Simulation summary

We ran HSE06 on Sc2PN (space group P4/mmm) and found that its volume is 15 Å³/atom.